Computed values

Formula  Symmetry  System  Theory  Remark  Result
wurtzite GaN  P63mc  Na on Ga's site, charge +1, 3 unpaired electrons, no free-carrier scattering, 1e20 defects/cm³, averaged over directions  HSE06 (partly with r2SCAN force constants) + T-matrix and Boltzmann transport  the same calculation in r2SCAN missed its lab check on dopants that give free carriers; the defect's scattering is probably a little low; leaves out scattering by the defect's spin or reorientation; the change in the bonds probably reaches beyond the atoms calculated; from a small supercell, whose images affect the defect strongly  decrease in the lattice contribution to the thermal conductivity at 300 K 65 %; extra thermal resistivity at T = 300 K 7.6 m K/kW
hydroxylated (101) face of α-cristobalite SiO₂ with 4.9 OH nm⁻² present as single silanols  -  band of the O-H stretch of OH bonded to Si (one mode per cell) at the reacting site after the step Zr-O-H* + HfCl4 → Zr-O-HfCl3* + HCl (earlier: ZrCl4 binds at O-H and loses Cl as HCl, then H2O replaces the grafted group's Cl with OH, releasing HCl (three times)), 1.6 nm² cell  DFT-PBEsol  not checked against measurements; the product may have lower forms; rough, from few k-points  IR intensity per cell summed over both in-plane directions 320 km/mol
amorphous mixed oxide of indium, gallium and zinc in the atomic proportions 3:2:1  -  13 O atoms (those within 4 Å of the defect) at an O vacancy holding one H (charge +1; as H on metal; the missing O was bonded to 2 In, 1 Ga and 1 Zn; nearest metals Ga at 1.9 Å, Zn at 2.1 Å, In at 2.3 Å, In at 2.7 Å and In at 3.2 Å)  DFT-r2SCAN  not checked against measurements; a learned potential made the glass; without the cell's charged background, about 0.2 eV higher per unit of positive charge  mean initial-state O 1s core-level shift (CLS) in binding energy vs. the same atoms without the defect 0.13 eV
hydroxylated anatase TiO₂(001) with 4.7 terminal OH/nm²  -  reaction O-H* + O-Ti(NEt2)3* → (O)2Ti(NEt2)2* + HNEt2 (later ligand exchange; following O-H* + Ti(NEt2)4 → O-Ti(NEt2)3* + HNEt2; the grafted Ti is bonded to one O of the surface), 1.28 nm² cell  r2SCAN+rVV10  not checked against measurements; may be largely strain  reaction energy with products at infinite separation -0.04 eV; ΔE(ads. products), pre-desorption reaction energy -0.31 eV; desorption energy of the gaseous product 0.27 eV
hexagonal lanthanum oxide  -  antimony incorporated on the lanthanum sublattice (SbLa), net spin 1 μB at charge -1 and 0 μB at charge -2, in a metastable form at charge -2  HISS  one charge is never the lowest (negative U); the host also self-traps holes; such values missed their lab check  vertical photoluminescence energy for hole capture at charge -2 3.09 eV; Franck-Condon photoionization energy for hole release from charge -1 5.72 eV
HfO₂ (hafnium oxide)  -  knocked-on hafnium atom, monoclinic baddeleyite structure, axes a < b < c, β = 99°, bonded to 7 O, 192-atom cell at 0 K, kicked about 3° off [001], 31° from pointing at a bonded neighbour, on a line that passes 1.1 Å from the O atom 1.8 Å ahead  r2SCAN molecular dynamics  this method missed its lab check in oxides; from the kinematics of one head-on collision with a free atom  lowest Xe ion impact energy that can deliver the threshold recoil for any residual damage 38.3 eV; minimum incident electron energy to transfer the threshold displacement energy (any surviving defect) 1320 keV
antipolar orthorhombic (Pbca) HfO2 with La on 12.5% of the cation sites and compensating vacancies on 3.12% of the O sites  -  clamped to the polar phase's (001) plane at +2% biaxial strain, in its own lowest orientation, one quasi-random Hf28La4O62 cell  r2SCAN+rVV10  -  average QTAIM atomic charge of La 2.15 e; average QTAIM atomic charge of Hf 2.72 e; average QTAIM atomic charge of O -1.37 e
amorphous mixed oxide of indium, gallium and zinc in the atomic proportions 1:3:2  -  O atom (bonded to 2 Ga and 1 Zn; 3.82 Å from the defect) at an O vacancy (charge 0; the missing O was bonded to 1 In, 2 Ga and 1 Zn; nearest metals In at 1.6 Å, Ga at 2.0 Å, Zn at 2.1 Å, Ga at 2.2 Å and Zn at 3.6 Å)  LAK on r2SCAN geometries  such values missed their lab check; a learned potential made the glass  C_Q (e²qQ/h) of ¹⁷O 5.71 MHz
perovskite PbSnO3  -  stress-free, space group R3c, pseudocubic axes a ≤ b ≤ c  DFT (LDA)  the same calculation in r2SCAN+rVV10 missed its lab check; the cell is polar, so this may be a frozen ferroelectric's response  b-axis soft-mode contribution normalized to the b-axis ionic dielectric constant 0.26; soft-mode share of the c-axis lattice permittivity 0.26
monoclinic HfO₂(001) film on an amorphous SiO₂ substrate  -  Hf atom (bonded to 6 O at 2.06 to 2.33 Å and 1 Si at 2.86 Å; 2.0 Å from the defect's centre; 0.9 Å into the monoclinic HfO2 from the interface) at an O vacancy (charge -1; spin moment 1 μB; 0.6 Å into the amorphous SiO2 from the interface) in a stack  PBEsol ΔSCF on HSE06 geometries  atoms' shifts narrowly missed their lab check; one small model of the interface; the frozen core made Hf's shifts 21% too large in test molecules  initial-state contribution to the Hf 4f core-level shift relative to the same atom without the defect -0.69 eV; final-state (screening) contribution to the Hf 4f binding energy shift relative to the same atom in the defect-free structure -0.63 eV
α-Al₂O₃(0001) hydroxylated to 15.3 bridging OH/nm²  -  reaction O-H* + O-Al(acac)2* → (O)2Al(acac)* + Hacac (later ligand exchange; following O-H* + Al(acac)3 → O-Al(acac)2* + Hacac; the grafted Al is bonded to one O and two OH of the surface), 1.37 nm² cell  r2SCAN+rVV10  -  saddle-point distance R(H···O) of the bond formed in the reaction 1.01 Å; TS bond length of the scissile O-H bond 1.84 Å; transition-state Al-O bond length, shorter of the two bonds broken 1.86 Å; transition-state Al-O bond length, longer of the two bonds broken 3.41 Å
non-crystalline In-Zn oxide of metal composition In:Zn = 1:3  -  O atom (bonded to 2 In and 2 Zn; 2.53 Å from the defect) at an O vacancy holding one H (charge -1; as H on metal; the missing O was bonded to 1 In and 3 Zn; nearest metals In at 1.5 Å, Zn at 1.8 Å, Zn at 1.9 Å, Zn at 2.2 Å and In at 3.3 Å)  HSE06 on r2SCAN geometries  such values missed their lab check; a learned potential made the glass; it may ionize in a larger cell; metals trap two of the electrons, and in HSE06 such forms are almost never as stable as charge +1  C_Q (e²qQ/h) of ¹⁷O -2.15 MHz